{"formula": "near-interface H interstitial in SiO2/Si(111)", "case": "z = 2.0 Å into a-SiO2 (z = 0 at interface 1), nearest bonded atoms 1 O at q = +1 and 1 Si at q = -1", "xc": "HSE06", "remark": "one site in one model; its rebonding leaves an atom further out short of a bond; the defect moves or rebonds away from this site; this method missed its lab check; includes rebonding", "vertical CTL (0 → +1) referenced to the Si VBM [eV]": -0.08, "Franck-Condon relaxation energy in charge state +1 after the vertical transition from 0 [eV]": 0.66, "configuration coordinate displacement ΔQ for the +1/0 transition [amu^½ Å]": 4.0}
{"formula": "an O vacancy near the interface of HfO2/SiO2 on Si(001)", "case": "4.6 Å into the amorphous HfO2 from interface 3, the second interface of SiO2 with HfO2, at a site bonded to 3 Hf", "xc": "HSE06", "remark": "one site in one model; a metastable level; this method missed its lab check", "vertical CTL (+1 → 0) referenced to the Si VBM [eV]": 1.19, "Franck-Condon relaxation energy in charge state 0 after the vertical transition from +1 [eV]": 0.87, "configuration coordinate displacement ΔQ for the +1/0 transition [amu^½ Å]": 4.5}